Calculated properties

Formula & Symmetry & System & expt. & Functional & Remark & Result \\
\hline
3R-MoSe2 & R3m & - & MoSe2 (2H, P63/mmc): electronic permittivity 17.1 (in the basal plane, infrared reflectivity) & PBE+D3(BJ) & - & average high-frequency dielectric constant 14.67 \\
Al$_2$SbAs & Pmm2 & 3/3 SL & - & DFT (PBE) & doubtful & average high-frequency dielectric constant 11.30; long-wavelength refractive index n$_∞$ averaged over polarisation directions 3.361 \\
WSeS & P-3m1 & 2 + 2 superlattice & - & PBE+D3(BJ) & - & average high-frequency dielectric constant 12.38; long-wavelength refractive index n$_∞$ averaged over polarisation directions 3.519 \\
SiSe2 & Ibam & - & - & PBE+D3(BJ) & - & average high-frequency dielectric constant 5.617; long-wavelength refractive index n$_∞$ averaged over polarisation directions 2.370 \\
WMoSe$_4$ & P$\bar{6}$m2 & - & - & PBE+D3(BJ) & - & average high-frequency dielectric constant 13.73; long-wavelength refractive index n$_∞$ averaged over polarisation directions 3.705 \\
Cs$_2$HgPbF$_6$ & P4/mmm & 1/1 SL & - & DFT (PBE) & - & average high-frequency dielectric constant 3.084; long-wavelength refractive index n$_∞$ averaged over polarisation directions 1.756 \\
rutile TiO$_2$ & - & - & electronic permittivity 7 (rutile), refractive index 2.71 (rutile, average) & DFT (PBE) & - & average high-frequency dielectric constant 7.685; long-wavelength refractive index n$_∞$ averaged over polarisation directions 2.772 \\
RbNaH$_2$O$_2$ & Pm & - & - & DFT (PBEsol) & - & average high-frequency dielectric constant 2.332 \\
anatase HfO2 & I41/amd & - & HfO2 (phase not stated): electronic permittivity 4 (from refractive index squared) & DFT-LDA & - & average high-frequency dielectric constant 4.091 \\
orthorhombic SiS$_2$ & - & - & - & PBE+D3(BJ) & - & average high-frequency dielectric constant 4.287; long-wavelength refractive index n$_∞$ averaged over polarisation directions 2.071 \\
MoSSe & P6$_3$mc & - & - & PBE+D3(BJ) & - & average high-frequency dielectric constant 13.73; long-wavelength refractive index n$_∞$ averaged over polarisation directions 3.705 \\
WMoSe2S2 & P-6m2 & 2 + 2 superlattice & - & PBE+D3(BJ) & doubtful & average high-frequency dielectric constant 13.06; long-wavelength refractive index n$_∞$ averaged over polarisation directions 3.614 \\
NaCl-type AgCl & - & - & electronic permittivity 4.01 (NaCl type), refractive index 2.07 (printed as n_e) & r2SCAN meta-GGA & - & average high-frequency dielectric constant 4.690; long-wavelength refractive index n$_∞$ averaged over polarisation directions 2.166; linear birefringence (e-ray index minus o-ray index) 0.000 \\
2H-WSe$_2$ & - & - & refractive index 4.5 (at 589 nm, only one index listed) & PBE+D3(BJ) & - & average high-frequency dielectric constant 13.09; long-wavelength refractive index n$_∞$ averaged over polarisation directions 3.618 \\
MoWS$_3$Se & P3m1 & 1/1 SL & - & PBE+D3(BJ) & doubtful & average high-frequency dielectric constant 12.72; long-wavelength refractive index n$_∞$ averaged over polarisation directions 3.567 \\